Computed values

Ni3Si (Pm-3m, #221), magnesium diffusing by the vacancy mechanism, occupying the Ni lattice site, associated with a missing Ni atom; DFT (r2SCAN) (remark: not checked against measurements; an upper bound; activation energies built on it missed their lab check); barrier to long-range 3D migration 1.26 eV; energy of the highest solute–vacancy exchange transition state above the lowest-energy solute–vacancy pair 0.38 eV
O-vacancy defect near the interface of an amorphous ZrO2 film on amorphous SiO2, 5.6 Å deep in a-SiO2 from interface 2, bonded to 2 Si, for EF at the valence band edge of a-ZrO2 and O2 molecules as the reservoir; DFT (r2SCAN) (remark: one site in one model; includes a wider rearrangement of the stack; not converged with the cell's size; not checked against measurements); E_f (q = +2) 1.27 eV
zinc blende Zn0.67Mg0.33O with Zr on 2.08% of the cation sites and compensating vacancies on 2.08% of the cation sites, stress-free, one quasi-random Zn30Mg16ZrO48 cell; r2SCAN+rVV10; ECN of O 3.9; mean O bond length 1.966 Å
InAlP2 (P-4m2, #115), palladium dopant on an aluminum site; r2SCAN with HSE06 band edges (remark: such peaks were too low in GaN); luminescence peak if a centre of charge 0 captures an electron radiatively 1.18 eV
reaction O2* → 2 O* on Al/Cu-terminated θ-CuAl2(101); r2SCAN+rVV10//rev-vdW-DF2 (remark: the same calculation in rev-vdW-DF2 missed its lab check; it probably has a faster way to split); activation energy from the adsorbed reactant 0.14 eV; apparent activation barrier, referenced to the gas-phase reactant -2.87 eV
single Rh interstitial in silicon-rich amorphous SiN:H with 13% H content, charge state q = +1, electron chemical potential at midgap, average over the cells' most stable sites; DD-PBE0 on r2SCAN geometries (remark: not checked against measurements; the glass is a bond-switching model; the glass settled further in some cells); E_sol vs. isolated Rh atom -3.79 eV
hydroxylated (0001) surface of α-Al2O3 at a bridging OH coverage of 15.3 nm⁻², band of the Al-O stretch of OH bonded to two Al (one mode per cell) at the reacting site after the step O-H* + RuCp2 → O-Ru(C5H5)* + CpH, 1.4 nm² surface cell; rev-vdW-DF2 (remark: not checked against measurements; the product may have lower forms; less sure, as it couples to atoms that were held); surface-normal component of the infrared intensity per cell 1.7 km/mol
a single Au adatom at a B step (with a triangular microfacet) of Ag(111); transition-state theory on RPBE with r2SCAN+rVV10's prefactor (remark: the same calculation in r2SCAN+rVV10 missed its lab check on barriers; the prefactor is assumed, and may be tenfold off); push-out rate per path for descending the step at 25 °C 9.8e+08 s⁻¹; push-out rate per path for descending the step at 100 °C 4.1e+09 s⁻¹; push-out rate per path for descending the step at 250 °C 2.1e+10 s⁻¹; push-out rate per path for descending the step at 400 °C 5.1e+10 s⁻¹
HfO2 in the antipolar Pbca structure, dual-substituted on the cation sublattice with 3.12% Mg and 6.25% Nb, cell and ions relaxed to zero stress, single Hf29Nb2MgO64 SQS cell; r2SCAN+rVV10 (remark: not checked against measurements); ΔE vs. Pca2_1 -18.6 meV per formula unit
ScAl (Pm-3m, #221), freestanding 1.91 nm (110) film, thickness of 8 atomic planes; DFT (r2SCAN); N(EF) 0.493 states/(eV atom)
antipolar orthorhombic (Pbca) HfO2 with Sc on 12.5% of the cation sites and compensating vacancies on 3.12% of the O sites, clamped to the polar phase's (001) plane at 0% biaxial strain, in its own lowest orientation, one quasi-random Hf28Sc4O62 cell; DFT (PBEsol) (remark: not checked against measurements); shortest lattice parameter of the pseudocubic cell 5.027 Å; bpc (apc ≤ bpc ≤ cpc) 5.054 Å; longest cell edge in the pseudocubic setting 5.202 Å
anatase TiO2 (I41/amd, #141), tin dopant on a titanium site, net spin moment: 1 μB for charge +1, 0 μB for charge 0; HISS + one-dimensional multiphonon theory with HSE06 coupling (remark: the host also self-traps holes; such values missed their lab check badly, and real capture can be far faster); direct MPE hole capture cross section at 300 K (initial charge 0) 9.2e-15 cm²
zinc-blende GaAs, copper-boron pair (Cu_Ga–B_Ga), Cs-symmetric defect, net charge -2; RPBE at r2SCAN's lattice; average B–As bond length (4 bonds of the defect B, 64-site supercell, single k-point) 2.161 Å
free-standing α-Al2O3(10-10) slab (corundum, R-3c) with 8 cation layers, Y-doped, 1 Y for Al per 123 Å² cell, dopants in the topmost cation plane, bare, 2 × 1 lateral supercell, indexing cell 4.8 × 4.8 × 13.0 Å; r2SCAN+rVV10 (remark: not checked against measurements); mean change on doping in the bond vectors of cation layer 7, counted from the face near the dopants 0.01 Å; mean change on doping in the bond vectors of cation layer 8, counted from the face near the dopants 0.00 Å
diamond (C), substitutional manganese atom, charge +1, spin 1, about C3v symmetry, nucleus: Mn with 12 C at 1.77 to 2.56 Å, part of the defect and with the most spin; PBEsol on HSE06 geometries (remark: transition-metal guests' couplings missed their lab check; the orbital term is left out, and may be large); A_iso(⁵⁵Mn) -38.9 MHz; A_aniso(⁵⁵Mn) (A∥ = A_iso + 2A_aniso) 1.14 MHz
amorphous In-Ga oxide (In:Ga = 1:2), Ga atom (bonded to 5 O; 2.80 Å from the defect) at interstitial H (charge -1; as a hydroxyl; nearest metals Ga at 2.4 Å, Ga at 2.5 Å, Ga at 2.7 Å, Ga at 2.8 Å and In at 3.2 Å); DFT (r2SCAN) (remark: such values missed their lab check; a learned potential made the glass; it may ionize in a larger cell; metals trap two of the electrons, and in HSE06 such forms are almost never as stable as charge +1); ⁷¹Ga quadrupole coupling C_Q (eQV_zz/h) -22.7 MHz; quadrupole asymmetry parameter η 0.84
rupture of the Si–N linkage upon H2PO4⁻ attack on Si(NH2)2F–N(SiH3)2 (a molecular model of silicon nitride) in aqueous media, 1 M etchant, 3 more waters treated explicitly, associative channel; ωB97M-V/C-PCM//B3LYP-D4 (remark: this method missed its lab check; the change with temperature is unreliable; probably overstates the barrier, as another protonated group would leave first; ωB97M-V's Si-N barriers are far below those from measured etch rates); log10 of the Eyring rate constant per bond (s⁻¹) at 80 °C and 1 M etchant 3.6; log10 of the Eyring rate constant per bond (s⁻¹) at 160 °C and 1 M etchant 5.3
interstitial O near the interface of SiO2 on the polar faces of 4H-SiC, 0.6 Å into the amorphous SiO2 from interface 2, the C face, (000-1), of 4H-SiC against SiO2, bonded to 1 C + 2 Si at charge +2, bonded to 2 Si at charge -2; DFT (r2SCAN) (remark: one site in one model; one charge is only metastable; its depth differs with its charge; the same calculation in HSE06 missed its lab check); +2/0 CTL referenced to the 4H-SiC VBM -0.54 eV
the reaction Mo(PF3)* → Mo* + PF3* on Mo/Si-terminated tetragonal MoSi2(110); harmonic transition-state theory on r2SCAN+rVV10//rev-vdW-DF2 (remark: the same calculation in rev-vdW-DF2 missed its lab check on barriers; the saddle has no imaginary mode on a rigid slab); log10 of the reverse rate constant in s⁻¹ at 300 °C, per site at unit coverages 12.1
PtAl2 (Fm-3m, #225); RPBE on rescaled r2SCAN geometries (remark: not checked against measurements); ballistic conductance per cross-sectional area of the bulk crystal for [001] transport at 300 K 0.899 ×10¹⁵ S/m²
the reaction AlH2(N(CH3)3)* → AlH(N(CH3)3)* + H* on Al-terminated D023-ZrAl3(110); rev-vdW-DF2; length of the breaking Al-H bond in the transition state 3.24 Å; abs(ν_imag) at the TS, rigid slab 345 cm-1; transition-state net Bader charge of the adsorbate -0.95 e; ΔE_ZPE‡ for the forward reaction -0.06 eV
clean iridium (111) surface, ordered monolayer of the phosphonic acid C8H19O3P (R-PO(OH)2 → RPO3* + H2, R = octyl), molecules packed at 3.93 per nm², 1 to a cell; r2SCAN+rVV10 on rev-vdW-DF2 geometries (remark: this kind of calculation missed its lab check; such changes were mostly too negative); overlayer-induced change in work function ΔW -1.60 eV
a-In–Ga–Zn–O with cation ratio In:Ga:Zn = 1:4:1, Ga atom (with a share of the trapped electrons; neighbours O at 1.96, 2.04, 2.07 and 2.17 Å; nearest metal Ga at 2.87 Å; 1.81 Å from the defect) at an O vacancy holding one H (charge -1; as H on metal; the missing O was bonded to 1 In and 2 Ga; nearest metals In at 1.8 Å, Ga at 1.8 Å, Ga at 2.4 Å, Ga at 3.2 Å and Ga at 3.3 Å); DFT (r2SCAN) (remark: such values missed their lab check; a learned potential made the glass; metals trap two of the electrons, and in HSE06 such forms are almost never as stable as charge +1); ⁷¹Ga quadrupole coupling C_Q (eQV_zz/h) -8.0 MHz; quadrupole asymmetry parameter η 0.58
monoclinic Hf0.75Zr0.25O2, space group P21/c, doped with gadolinium (12.5% of cation sites) and containing 3.12% compensating oxygen vacancies, cell and ions relaxed to zero stress, single Hf21Zr7Gd4O62 SQS cell; r2SCAN+rVV10 (remark: not checked against measurements); mean high-frequency relative permittivity 4.55
a-In–Ga–Zn–O with cation ratio In:Ga:Zn = 1:2:1, O atom (bonded to 2 In, 1 Ga and 1 Zn; 3.79 Å from the defect) at interstitial H (charge -1; as a hydroxyl; nearest metals In at 2.7 Å, In at 2.9 Å, Ga at 3.1 Å, Ga at 3.2 Å and In at 3.2 Å); HSE06 on r2SCAN geometries (remark: such values missed their lab check; a learned potential made the glass; metals trap two of the electrons, and in HSE06 such forms are almost never as stable as charge +1; includes a lasting rearrangement of the glass); ¹⁷O quadrupolar coupling constant C_Q -0.67 MHz
4H-SiC, silicon-arsenic pair (Si_C–As_Si), 4H polytype, charge 0, spin 1/2, on the hexagonal site of C and the quasi-cubic site of Si, about Cs symmetry, nucleus: C with 3 Si at 1.87 Å and 1 As at 1.98 Å, 1.98 Å from the atom with the most spin; hybrid DFT (HSE06) (remark: this charge is never the stable one); ¹³C hyperfine A-tensor eigenvalue closest to zero 88.4 MHz; middle principal component of the carbon-13 HFC tensor (ordered by magnitude) 88.5 MHz; ¹³C hyperfine principal value Azz (largest in magnitude) 118 MHz; part of the ¹³C hyperfine constant a_iso due to core-electron spin polarization -9.68 MHz
CaNiIn4 (Cmcm); r2SCAN+SOC (remark: not checked against measurements); specific Sharvin conductance, (001) plane 0.436 ×10¹⁵ S/m²; specific Sharvin conductance, (100) plane 0.543 ×10¹⁵ S/m²; specific Sharvin conductance, (010) plane 0.373 ×10¹⁵ S/m²; specific Sharvin conductance, (110) plane 0.536 ×10¹⁵ S/m²; specific Sharvin conductance, (101) plane 0.516 ×10¹⁵ S/m²; specific Sharvin conductance, (011) plane 0.442 ×10¹⁵ S/m²
third intermediate in the aqueous cleavage of the Si-N bond of SiF2-NH in the ring SiF2NH(SiH2NH)3 (a cluster model of silicon nitride) by F⁻, 3 further explicit waters, etchant at 1 mol/L, associative path; at this point: adduct; B3LYP-D4/C-PCM; Si(central)–N(leaving) bond length 1.851 Å; length of the new Si-O bond 1.665 Å; angle between the newly formed bond and the leaving-group bond 113 degrees
bare W(110) surface, Si atom (bonded to 3 Cl and Si; one of 2 alike) of intact adsorbed Si2Cl6, surface concentration Γ = 0.88 nm⁻²; r2SCAN ΔSCF on r2SCAN+rVV10 geometries (remark: its lab check passed, but had no case like this; at best metastable, as a reacted form is lower); BE(Si 2p3/2) relative to the Fermi edge with single-line experimental calibration 102.64 eV
2H-MoTe2 (space group P63/mmc) with I replacing 2.08% of the Te atoms (5.4×10²⁰ cm⁻³), ordered uncharged dopants in a bulk layered crystal, r2SCAN+rVV10-optimized lattice of the undoped material, spin-orbit effects ignored; r2SCAN on r2SCAN+rVV10 geometries (remark: the same calculation in HSE06 missed its lab check); computed band gap change of the undoped host at the same electron concentration in a jellium background -0.002 eV
interstitial chlorine in amorphous indium gallium zinc oxide (In:Ga:Zn = 1:3:6); HSE06 (relaxed in HSE06) (remark: a learned potential made the glass; not checked against measurements; a lower hop is often missed; one hop doesn't show how mobile it is); standard deviation over sites of the lowest single-hop barrier for Cl migration, charge -1 0.28 eV
clean Ge(100)-p(2×2) with buckled dimers, gain peak (mostly the antisymmetric deformation of CH3 bonded to N; the lower in wavenumber of 2 such) in the infrared difference spectrum (after less before, reacting groups only, field normal to the surface, 20 cm-1 line width) of the step Hf(NMe2)4 → Hf(NMe2)3* + NMe2*, 1.3 nm² surface cell; r2SCAN+rVV10 (remark: the product may have lower forms); harmonic frequency 1470 cm-1